Relaxed structures from a DFT study of these cases, among others:
- the reaction Sn(C2H5)2* + F* + C2H6(g) → Sn(C2H5)3* + HF(g) at a top Sn atom (originally bonded to 6 F) on SnF4(001)
- the reaction Sn(C2H5)3* + F* → Sn vacancy + SnF(C2H5)3(g) at a top Sn atom (originally bonded to 6 F) on SnF4(001)
- the reaction Sn* + 4 F* → Sn vacancy + SnF4(g) at a top Sn atom (originally bonded to 6 F) on SnF4(001)
- the reaction Sn* + 4 F* + 3 C2H6(g) → Sn vacancy + SnF(C2H5)3(g) + 3 HF(g) at a top Sn atom (originally bonded to 6 F) on SnF4(001)
- the etch reaction SnF4(s) + 3 C2H6(g) → SnF(C2H5)3(g) + 3 HF(g) of bulk SnF4 (I4/mmm)
- the reaction Sn(C2H5)2* + F* + Zn(C2H5)2(g) → Sn(C2H5)3* + ZnF(C2H5)(g) at a top Sn atom (originally bonded to 6 F) on SnF4(001)
- the reaction Sn* + 4 F* + 3 Zn(C2H5)2(g) → Sn vacancy + SnF(C2H5)3(g) + 3 ZnF(C2H5)(g) at a top Sn atom (originally bonded to 6 F) on SnF4(001)
- a top Sn atom (originally bonded to 6 F) carrying 2 C2H5 (the surface has 2 F fewer) on SnF4(001)

They can include metastable forms and reference structures, such as a clean host or a free molecule. Learned potentials proposed many of the starting structures, and made any amorphous part.

A slab (6 C, 117 F, 15 H and 30 Sn atoms), relaxed in r2SCAN+rVV10 with the first 40 atoms held:
168
Lattice="12.8433 0 0 0.0001 12.8432 0 0 0 30" pbc="T T F"
F 6.421 -0.001 6
F 2.568 1.284 6
F 11.558 2.568 6
F 7.705 3.852 6
F 3.853 5.136 6
F 0 6.421 6
F 8.99 7.705 6
F 5.137 8.99 6
F 1.284 10.274 6
F 10.274 11.558 6
Sn 6.421 -0.001 7.871
F 4.495 0.642 7.851
F 10.916 0.641 7.852
Sn 2.568 1.284 7.872
F 0.641 1.926 7.852
F 7.064 1.926 7.851
Sn 11.558 2.568 7.872
F 3.21 3.21 7.852
F 9.632 3.211 7.852
Sn 7.705 3.852 7.872
F 5.779 4.495 7.852
F 12.201 4.494 7.852
Sn 3.852 5.137 7.872
F 1.926 5.779 7.852
F 8.348 5.779 7.852
Sn -0.001 6.421 7.871
F 4.495 7.063 7.851
F 10.916 7.063 7.852
Sn 8.99 7.705 7.872
F 0.642 8.347 7.852
F 7.063 8.348 7.852
Sn 5.137 8.989 7.872
F 3.21 9.632 7.852
F 9.633 9.632 7.852
Sn 1.284 10.274 7.872
F 5.779 10.916 7.852
F 12.201 10.916 7.852
Sn 10.274 11.558 7.872
F 1.927 12.2 7.852
F 8.348 12.2 7.852
F 6.441 6.39 9.748
F 2.535 7.701 9.745
F 6.424 0.007 9.758
F 2.572 1.291 9.763
F 11.558 2.564 9.761
F 1.283 3.847 9.836
F 7.701 3.837 9.761
F 3.848 5.109 9.758
F 10.266 5.134 9.821
F 12.835 6.425 9.761
F 9.005 7.705 9.76
F 5.135 8.995 9.763
F 11.546 9.012 9.84
F 1.271 10.287 9.76
F 7.754 10.301 9.791
F 3.83 11.621 9.809
F 10.283 11.569 9.762
F 0.037 0.001 9.874
F 8.98 1.265 9.888
F 5.131 2.519 9.89
F 4.459 6.971 11.547
Sn 6.415 6.417 11.637
Sn 2.566 7.706 11.635
F 7.134 8.321 11.576
F 3.131 9.659 11.58
F 5.806 10.987 11.59
F 10.926 0.636 11.743
F 3.213 3.224 11.74
F 9.62 3.219 11.726
Sn 1.283 3.86 11.726
F 5.803 4.487 11.707
F 12.199 4.506 11.71
Sn 10.272 5.142 11.71
F 1.906 5.8 11.696
F 8.334 5.764 11.717
F 10.896 7.08 11.701
F 0.645 8.351 11.705
Sn 11.559 8.999 11.73
Sn 7.707 10.267 11.681
F 12.223 10.919 11.742
Sn 3.86 11.546 11.697
Sn 0.013 0.005 11.762
Sn 9 1.282 11.777
F 0.653 1.935 11.756
F 7.042 1.856 11.795
Sn 5.135 2.564 11.778
F 9.636 9.687 11.753
F 1.974 12.242 11.804
F 8.313 12.197 11.806
F 4.535 0.603 11.858
F 5.111 8.874 13.093
F 6.367 6.503 13.526
F 2.662 7.782 13.527
F 0.018 0.012 13.645
F 1.297 3.935 13.61
F 10.278 5.182 13.596
F 8.942 7.82 13.611
F 11.563 8.99 13.615
F 7.451 10.228 13.566
F 4.046 11.285 13.588
F 8.994 1.294 13.659
F 5.141 2.628 13.66
F 11.536 2.616 13.674
F 7.687 3.786 13.704
F 3.862 5.263 13.658
F 12.834 6.502 13.654
F 1.345 10.327 13.665
F 10.255 11.568 13.748
F 2.649 1.34 13.766
Sn 5.085 9.145 14.949
F 8.323 5.832 15.387
F 0.699 2.006 15.499
F 12.221 4.575 15.55
Sn 3.86 5.294 15.545
Sn 12.798 6.518 15.543
F 4.524 7.308 15.53
Sn 8.895 7.768 15.501
F 6.892 8.357 15.464
F 3.207 9.558 15.544
Sn 11.622 2.617 15.566
Sn 7.714 3.879 15.594
F 5.78 4.627 15.577
F 1.935 5.956 15.569
F 10.843 7.127 15.593
F 0.613 8.438 15.562
F 9.562 9.661 15.618
Sn 1.26 10.38 15.556
F 12.187 10.967 15.562
F 2.011 12.249 15.603
F 11.001 0.697 15.662
Sn 2.686 1.378 15.672
F 9.674 3.286 15.652
F 3.163 3.411 15.7
Sn 10.181 11.646 15.652
F 8.399 12.307 15.844
F 4.518 0.88 15.911
F 5.629 10.671 15.874
F 7.094 2.046 16.011
F 11.674 2.694 17.443
F 7.759 4.261 17.447
F 3.928 5.49 17.412
F 12.806 6.509 17.417
F 8.739 7.704 17.369
F 1.378 10.298 17.426
F 2.297 1.432 17.524
F 10.489 11.495 17.514
H 6.746 11.46 17.553
H 4.25 11.987 17.633
H 9.448 1.346 17.717
H 5.169 3.315 17.745
Sn 6.815 1.243 18.088
C 6.294 12.023 18.365
C 4.807 11.743 18.536
C 8.869 1.59 18.609
C 5.292 2.662 18.608
H 4.361 2.106 18.727
H 9.004 2.653 18.805
H 4.637 10.686 18.758
H 6.856 11.775 19.273
H 4.369 12.316 19.355
H 9.241 12.505 19.559
H 6.568 4.037 19.715
C 9.319 0.726 19.785
C 5.644 3.474 19.852
H 10.368 0.928 20.014
H 4.85 4.192 20.068
H 8.743 0.929 20.691
H 5.759 2.843 20.736

A slab (6 C, 117 F, 15 H and 30 Sn atoms), relaxed in r2SCAN+rVV10 with the first 40 atoms held:
168
Lattice="12.8433 0 0 0.0001 12.8432 0 0 0 30" pbc="T T F"
F 6.421 -0.001 6
F 2.568 1.284 6
F 11.558 2.568 6
F 7.705 3.852 6
F 3.853 5.136 6
F 0 6.421 6
F 8.99 7.705 6
F 5.137 8.99 6
F 1.284 10.274 6
F 10.274 11.558 6
Sn 6.421 -0.001 7.871
F 4.495 0.642 7.851
F 10.916 0.641 7.852
Sn 2.568 1.284 7.872
F 0.641 1.926 7.852
F 7.064 1.926 7.851
Sn 11.558 2.568 7.872
F 3.21 3.21 7.852
F 9.632 3.211 7.852
Sn 7.705 3.852 7.872
F 5.779 4.495 7.852
F 12.201 4.494 7.852
Sn 3.852 5.137 7.872
F 1.926 5.779 7.852
F 8.348 5.779 7.852
Sn -0.001 6.421 7.871
F 4.495 7.063 7.851
F 10.916 7.063 7.852
Sn 8.99 7.705 7.872
F 0.642 8.347 7.852
F 7.063 8.348 7.852
Sn 5.137 8.989 7.872
F 3.21 9.632 7.852
F 9.633 9.632 7.852
Sn 1.284 10.274 7.872
F 5.779 10.916 7.852
F 12.201 10.916 7.852
Sn 10.274 11.558 7.872
F 1.927 12.2 7.852
F 8.348 12.2 7.852
F 10.307 5.141 9.745
F 6.402 6.45 9.749
F 9.013 1.224 9.811
F 2.561 1.273 9.762
F 5.09 2.542 9.798
F 11.572 2.557 9.76
F 1.3 3.829 9.841
F 7.707 3.847 9.763
F 3.838 5.137 9.76
F 0.008 6.417 9.761
F 2.576 7.708 9.816
F 8.994 7.731 9.758
F 5.141 9.003 9.762
F 11.56 8.994 9.831
F 1.285 10.279 9.762
F 10.27 11.551 9.763
F 6.417 12.836 9.758
F 12.808 -0.001 9.872
F 7.71 10.322 9.887
F 3.864 11.577 9.887
F 7.039 1.856 11.594
F 9.709 3.185 11.586
F 5.711 4.521 11.583
Sn 10.278 5.136 11.635
F 8.382 5.867 11.55
Sn 6.428 6.426 11.638
Sn 8.984 1.296 11.7
F 0.626 1.921 11.743
Sn 5.138 2.575 11.688
Sn 1.285 3.843 11.73
F 12.199 4.491 11.702
F 1.948 5.762 11.699
F 10.933 7.045 11.694
F 4.508 7.076 11.715
Sn 2.571 7.701 11.705
F 0.643 8.337 11.706
F 7.041 8.355 11.703
Sn 11.559 8.984 11.721
F 3.222 9.623 11.726
F 9.629 9.616 11.736
F 12.189 10.909 11.746
F 1.92 12.212 11.743
F 4.532 0.645 11.81
F 10.873 0.605 11.799
F 3.207 3.151 11.759
Sn 7.708 10.277 11.776
F 5.801 10.985 11.793
Sn 3.844 11.56 11.777
Sn 12.831 12.837 11.76
F 8.308 12.237 11.852
F 7.735 3.963 13.107
F 10.184 5.073 13.527
F 6.473 6.34 13.527
F 8.8 1.543 13.591
F 5.397 2.611 13.574
F 1.28 3.853 13.615
F 3.891 5.019 13.611
F 0.007 6.341 13.644
F 2.564 7.664 13.591
F 11.543 8.913 13.605
F 12.828 12.831 13.643
F 11.506 2.522 13.66
F 8.956 7.586 13.667
F 5.17 9.047 13.696
F 1.289 10.247 13.658
F 7.704 10.215 13.658
F 3.853 11.545 13.659
F 10.205 11.509 13.745
F 2.605 1.266 13.776
Sn 7.752 3.713 14.966
F 4.514 7.008 15.381
F 9.643 3.3 15.522
F 5.939 4.498 15.462
Sn 3.935 5.074 15.501
F 8.312 5.548 15.548
Sn 0.036 6.336 15.533
F 0.617 8.275 15.523
Sn 1.209 10.234 15.55
F 12.133 10.841 15.507
F 10.853 0.598 15.597
F 0.656 1.885 15.564
Sn 11.585 2.474 15.551
F 3.288 3.177 15.628
F 12.231 4.414 15.563
F 1.99 5.72 15.59
F 10.902 6.902 15.554
Sn 8.974 7.562 15.553
F 7.044 8.208 15.623
Sn 5.114 8.958 15.584
F 3.16 9.573 15.601
Sn 2.658 1.194 15.681
F 9.656 9.452 15.679
Sn 10.148 11.485 15.651
F 1.824 12.151 15.68
F 4.429 0.509 15.901
F 7.232 2.214 15.946
F 8.326 12.019 15.87
F 5.771 10.776 16.011
F 11.446 2.554 17.421
F 4.09 5.152 17.369
F 0.028 6.357 17.408
F 8.946 7.372 17.421
F 4.982 8.616 17.442
F 1.18 10.124 17.427
F 2.331 1.381 17.535
F 10.497 11.398 17.51
H 6.081 1.352 17.705
H 8.085 9.907 17.737
H 3.446 10.964 17.764
H 7.743 0.794 17.937
Sn 6.03 11.549 18.087
C 6.724 0.717 18.31
C 7.486 10.069 18.635
C 3.966 11.353 18.639
H 3.593 12.367 18.801
H 6.971 9.136 18.86
H 8.884 11.471 19.552
H 4.098 9.439 19.667
C 6.618 1.06 19.798
C 3.732 10.45 19.846
C 8.374 10.535 19.786
H 6.933 2.092 19.97
H 9.15 9.793 19.986
H 2.663 10.381 20.06
H 5.592 0.976 20.167
H 7.253 0.426 20.419
H 7.807 10.673 20.709
H 4.221 10.833 20.745

A molecule (6 C, 1 F, 15 H and 1 Sn atoms), relaxed in r2SCAN+rVV10:
23
pbc="F F F"
Sn 0.003 0.016 -0.02
F -0.249 -1.062 1.593
C -0.317 -1.464 -1.553
C 0.65 -2.636 -1.403
H -0.227 -0.991 -2.534
H -1.353 -1.794 -1.451
H 1.686 -2.324 -1.552
H 0.44 -3.422 -2.133
H 0.582 -3.08 -0.409
C -1.545 1.494 0.229
C -2.922 0.843 0.342
H -1.503 2.202 -0.603
H -1.298 2.05 1.135
H -2.951 0.117 1.156
H -3.196 0.317 -0.575
H -3.7 1.586 0.535
C 2.03 0.692 0.256
C 2.19 1.439 1.579
H 2.321 1.314 -0.594
H 2.66 -0.2 0.23
H 1.865 0.826 2.42
H 1.6 2.358 1.595
H 3.231 1.72 1.755
